Simulation summary

r2SCAN+SOC gives mobile holes (h⁺) in RhSeF [No. 156] (remark: The undoped crystal's own electrons and holes change the coefficient by 10 μV/K or more up to 10¹⁸ per cm³ at 900 K, and the second set's often at heavier doping and lower temperature too. Those values hang on the gap, and on giving electrons and holes the same relaxation time. r2SCAN usually makes a gap too narrow. HSE06 gives these bands a gap of 1.67 eV) a Seebeck coefficient at 300 K and a carrier concentration of 1e+18 cm⁻³ of 488 μV K⁻¹, a Seebeck coefficient at 300 K and a carrier concentration of 1e+19 cm⁻³ of 293 μV K⁻¹, a Seebeck coefficient at 300 K and a carrier concentration of 1e+20 cm⁻³ of 120 μV K⁻¹ and a Seebeck coefficient at 300 K and a carrier concentration of 1e+21 cm⁻³ of 35 μV K⁻¹.